ωB97M-V//ωB97X-D3(BJ) predicts that the neutral loss of SeO2 from rearranged gaseous SeO2F⁺ yielding F⁺ (remark: not checked against measurements) has a ΔE_diss(0 K) of 8.58 eV.

RPBE//rev-vdW-DF2 predicts that the surface reaction TiI3* → TiI2* + I* on the Al-terminated γ-TiAl(110) surface (remark: this method puts whole depositions too far uphill; may include the slab's own magnetism) has a reaction energy relative to isolated adsorbed species, without coadsorbate interactions of 0.03 eV.

a collision-limit estimate on ωB97M-V//PBE0-D3(BJ) with Lindemann falloff predicts that the gas-phase reaction (CH3)2NNH2 → CH3NNH2 + CH3 (remark: not checked against measurements) has a log10 of the upper-bound first-order rate constant (s⁻¹) at 300 °C under 100 Pa of N2 of -5.5.

HSE06+rVV10 on r2SCAN+rVV10 geometries predicts that single K adatom on a free-standing pristine InSe monolayer (remark: not checked against measurements) has a through-sheet diffusion barrier from where the atom lands of 2.60 eV.

LAK on r2SCAN geometries gives an O atom (of a hydroxyl; neighbours Ga at 1.88 Å (which has 4 O), In at 2.24 Å (6 O), Zn at 2.25 Å (5 O); H at 1.001 Å; 1.0 Å from the defect) at interstitial H (charge +1; as a hydroxyl; nearest metals Ga at 2.3 Å, Ga at 2.7 Å, Zn at 2.7 Å, In at 2.8 Å and Zn at 3.0 Å) in amorphous InGaZnO4 (cooled at 270 K/ps) (remark: such values missed their lab check; a learned potential made the glass; the sign means little, as η is near 1) a ¹⁷O quadrupole coupling C_Q (eQV_zz/h) of -4.81 MHz and an electric-field-gradient (EFG) asymmetry η of 0.93.

ωB97M(2)//PBE0-D3(BJ) gives gaseous NiF2 an EBS − ET (broken-symmetry singlet vs triplet) of 61.1 kJ/mol.

HSE06-D3(BJ)//r2SCAN+rVV10 predicts that the reaction O-H* + Ru(EtCp)2 → O-Ru(EtCp)* + EtCpH (Ru(EtCp)2 = bis(ethylcyclopentadienyl)ruthenium) at a full inhibitor layer of butanal (bound by butanal + H* → C4H9O*; 3.0 per nm²), less one molecule per cell, on hydroxylated m-ZrO2(-111), bridging OH coverage 4.5 nm⁻² (1.33 nm² periodic slab model) (remark: not checked against measurements) has a ΔE, separated reactants → adsorbed products of 1.35 eV.

ωB97M-V//ωB97X-D3(BJ) gives gaseous NbH2⁻ (anion of: niobium dihydride) a GS spin multiplicity of 5.

binary-encounter-Bethe (BEB) theory on Hartree-Fock orbitals with an ωB97M-V threshold predicts that gaseous RuCl2(CO)4 (name: tetracarbonyldichlororuthenium) (remark: not checked against measurements; Hartree-Fock's electronic state may differ from DFT's) has a total ionisation cross section σ_ion for 70 eV electrons of 20.4 Å², a total ionisation cross section σ_ion for 100 eV electrons of 20.4 Å², a total ionisation cross section σ_ion for 200 eV electrons of 17.0 Å², a total ionisation cross section σ_ion for 500 eV electrons of 10.4 Å² and a total ionisation cross section σ_ion for 1000 eV electrons of 6.40 Å².

ωB97X-D3(BJ) gives the gas-phase abstraction MoH2Cp2 + CH3 → MoHCp2 + CH4 a length of the first reactant's molybdenum–hydrogen bond undergoing reaction of 1.67 Å, a Mayer bond order of the reacting Mo-H bond in the first reactant of 0.84 and a net charge on the Mo atom in reactant 1 by Hirshfeld partitioning of 0.35 e.

CCSD(T)//ωB97X-D3(BJ) gives the gas-phase dissociation GaCl(OEt) → Ga(OEt) + Cl (remark: not checked against measurements) a bond dissociation energy at 0 K of 2.09 eV.

RPBE//rev-vdW-DF2 gives CH3CNHCH2* on Ru(10-15) (remark: the same calculation in rev-vdW-DF2 missed its lab check) an energy of formation from CH4(g), NH3(g) and H2(g) of 3.34 eV.

PBE0-D3(BJ)//ωB97X-D3(BJ) predicts that the gas-phase dissociative ionization e⁻ + RhHF2 → RhF2 + H⁺ + 2 e⁻ (remark: not checked against measurements) has a thermodynamic threshold energy at 0 K of 15.66 eV.

r2SCAN ΔSCF gives an O_As-Si_Ga pair in GaAs (charge 0, atom: O with 1 Si at 1.62 Å and 1 Ga at 1.97 Å, part of the defect) (remark: such values missed their lab check; one k-point can split like atoms by about 0.3 eV) an O 1s XPS chemical shift vs. O on the As site (q = +1) of -0.33 eV, an O 1s BE shift due to initial-state effects, relative to the O-on-As defect at q = +1 of -0.91 eV and a final-state relaxation contribution to the O 1s BE shift (reference: O on the As sublattice at charge +1) of 0.58 eV.

r2SCAN molecular dynamics predicts that the recoil ejection of O(CH3) from the surface of α-cristobalite SiO2(101) with 4.9 OCH3 per nm² (single trajectory, recoil energy 7.224 eV, whole O(CH3) group kicked along the outward surface normal, 1 O–Si bond to the surface, group's O atom 1.83 Å below the topmost atom, 1.63 nm² cell, 0 K) has an increase in potential energy at t = 7.94 fs of 1.68 eV, an increase in potential energy at t = 18.71 fs of 3.69 eV, an increase in potential energy at t = 32.19 fs of 5.06 eV, an increase in potential energy at t = 54.69 fs of 5.99 eV, an increase in potential energy at t = 89.19 fs of 6.12 eV and an increase in potential energy at t = 132.69 fs of 5.76 eV.

r²SCAN predicts that Si-for-Al substitution at the (211) twin boundary in θ-CuAl2 (substituted for Al where the boundary is most open, one solute atom per 0.74 nm² of grain boundary) (remark: not checked against measurements) has an energy change on moving the solute from a substitutional site in bulk CuAl2 to the segregation site of 0.12 eV.

r²SCAN gives an O atom (bonded to 4 Zn; 3.07 Å from the defect) at an O vacancy holding one H (charge +1; as H on metal; the missing O was bonded to 1 Ga and 3 Zn; nearest metals Zn at 1.5 Å, Zn at 2.1 Å, Zn at 2.1 Å, Ga at 2.4 Å and Zn at 3.4 Å) in amorphous oxide of Ga and Zn in the atomic ratio 1:5 (remark: such values missed their lab check; a learned potential made the glass) a ¹⁷O quadrupole coupling C_Q (eQV_zz/h) of 2.24 MHz and an electric-field-gradient (EFG) asymmetry η of 0.47.

PBE0-D3(BJ) gives the gas-phase reaction SiH2(NEt2)2 → Si(NEt2)2 + H2 a size of the imaginary frequency along the reaction coordinate at the transition state of 1236 1/cm, a shortest Si-H distance in the transition state (breaking bond) of 1.520 Å, a longest Si-H distance in the transition state (breaking bond) of 1.744 Å and an internuclear distance of the partially formed H-H bond in the activated complex of 1.132 Å.

rev-vdW-DF2 gives the reaction CH2CHCH* → CHCHCH* + H* on Al/Co-terminated CoAl(110) (remark: this method missed its lab check) a forward activation barrier from the adsorbed reactant of 0.41 eV.

r2SCAN-D4//ωB97X-D3(BJ) predicts that gaseous RuH2⁺ (quartet, rearranged, cation of: ruthenium dihydride) (remark: the doublet is spin-contaminated, so the true gap may differ much) has an Eel(doublet) − Eel(quartet) of 0.58 eV.

GGA-PBEsol predicts that Mo_2 cluster on the clean TiC(100) surface (most stable structure located, not reacted with the substrate) (remark: the same calculation in r2SCAN+rVV10 missed its lab check) has a binding energy per atom relative to isolated adatoms (positive = bound) of 0.48 eV, a reaction energy for cluster(N) → cluster(N−1) + isolated adatom, all adsorbed of 0.95 eV, an E_f/atom, referenced to the bulk metal of 2.21 eV and an energy released per atom on forming the adsorbed cluster from free gas-phase atoms (positive if exothermic) of 4.91 eV.

harmonic transition-state theory on optB88-vdW//rev-vdW-DF2 predicts that the reaction of adsorbed Ta(CH3)3Cl2 with adsorbed H to form adsorbed Ta(CH3)3Cl and adsorbed HCl on the Al-terminated (110) facet of Al3Ta (remark: the same calculation in rev-vdW-DF2 missed its lab check on barriers; only an estimate, as no saddle converged) has a log10 of the reverse rate coefficient in s⁻¹ per surface site at 300 °C, for unit coverages of the reacting species of 5.3.

CCSD(T)//ωB97X-D3(BJ) gives the gas-phase dissociative ionization e⁻ + BMe2(iPr) → BMe(iPr) + CH3⁺ + 2 e⁻ (remark: not checked against measurements) a thermodynamic threshold energy at 0 K of 14.20 eV.

RPBE predicts that He interstitial migration in Cu (path: the lowest for long-range travel) (remark: the same calculation in PBEsol missed its lab check) has a lowest principal value of the elastic dipole difference, saddle point minus orientation-averaged ground state (positive = expansive) of -2.0 eV, a middle eigenvalue of ΔP = P_saddle − ⟨P_ground state⟩, with ⟨ ⟩ the average over orientations (positive for lattice expansion) of 0.7 eV and a largest principal value of the saddle-point elastic dipole tensor relative to the orientationally averaged ground-state dipole tensor (positive for lattice expansion) of 0.7 eV.

r2SCAN with HSE06 band edges gives W_i in orthorhombic Si2ON2 (#36) (remark: a lower state may be missing; a charge may not be stable) a zero-phonon energy for electron capture at a centre of charge +1 of 3.49 eV, a reorganisation energy λ for electron capture by a centre of charge +1 of 1.40 eV, a ⟨ħω⟩ (e⁻ capture, initial q = +1) of 53 meV, a lower-bound Huang-Rhys factor for capture of an electron by the defect with charge +1 of 26.5, a classical barrier for nonradiative electron capture in the +1 charge state of 0.77 eV and a PL band width W(300 K) for electron capture by the +1 state of 0.73 eV.

r²SCAN gives a free-standing 1.24 nm thick (111) film of TiSi2 (Fddd) (with a the shortest axis and c the longest, 20 atomic layers, both faces Si-terminated and cut 0.28 Å above the next Si layer) (remark: partly reconstructed from the ideal cut) a relaxed interlayer distance between layers 1 and 2 from the top of 0.335 Å, a relaxed interlayer distance between layers 2 and 3 from the top of 1.030 Å and a relaxed interlayer distance between layers 3 and 4 from the top of 0.141 Å.

DD-PBE0 gives the O-site Cl dopant in amorphous InGaZnO (In/Ga/Zn = 2/3/1) (Fermi energy set to the CBM, with respect to ½Cl2 and ½O2) (remark: a learned potential made the glass; not checked against measurements) a standard deviation of the formation energy over sites, charge state +1 of 0.40 eV.

transition-state theory on r2SCAN+rVV10 predicts that the reaction O-H* + Hf(NMe2)4 → O-Hf(NMe2)3* + HNMe2 (Hf(NMe2)4 = tetrakis(dimethylamido)hafnium) at a full inhibitor layer of butylphosphonic acid (bound by BuPO3H2 + OH* → PC4H10O3* + H2O; 5.4 per nm²), less one molecule per cell, on amorphous Al2O3 with 7.2 OH per nm² (1.11 nm² cell, gas at 10 Pa) (remark: not checked against measurements; from a constrained structure, not a true saddle; one patch of a glass that a learned potential made; the reference layer relaxed to a lower form; the slab has a lower form; with estimated vibrations) has a log10(A / s⁻¹) for the reaction from the adsorbed state at 250 °C of 9.9 and a base-10 logarithm of the unimolecular rate constant from the adsorbed state in s⁻¹ at 250 °C of -44.1.

LAK + Boltzmann transport with a constant mean free path gives Sc3RhC4 (C2/m) (r2SCAN structure, axes c < a < b) (remark: the same calculation in r2SCAN missed its lab check; so anisotropic that a polycrystal's value can lie far from the mean) an orientation-averaged normal Hall coefficient at 295 K (low field, negative for n-type conduction) of 11.5 ×10⁻¹⁰ m³/C.

r²SCAN gives an In atom (bonded to 6 O; 3.91 Å from the defect) at interstitial H (charge -1; as H on metal; nearest metals In at 1.8 Å, In at 1.9 Å, Ga at 2.8 Å, In at 3.4 Å and Ga at 3.5 Å) in amorphous In-Ga-Zn-O (In:Ga:Zn = 2:1:1) (remark: not checked against measurements; a learned potential made the glass; usually not the lowest form at this charge; without the cell's charged background, about 0.2 eV higher per unit of positive charge; with the core hole its sign may differ) an initial-state indium 1s core-electron binding energy minus its mean value in the film without defects of -0.41 eV and an initial-state In 1s core-level binding energy shift relative to the same atom in the defect-free structure of 0.01 eV.

r2SCAN+rVV10 predicts that the (31-40) 180° domain wall in wurtzite MgS (IDB*, kink density 1 per 3.5 cells, wall displacement via kink migration) (remark: this method missed its lab check) has a normal expansion at the domain wall, δ⊥ of 8 pm.

PBEsol ΔSCF on r2SCAN+rVV10 geometries predicts that a C atom (in C2H5Zn; bonded to 3 H and C) of reacted ZnEt2 (split into C2H5Zn (on Ir) and C2H5 (on Ir)) on clean (111) surface of iridium (surface coverage 0.98 nm⁻²) (remark: not checked against measurements; other products may be lower) has a ΔBE (C 1s, adsorbate-free surface WF added) vs. C bonded to 3 H and C in DEZn gas of -1.04 eV.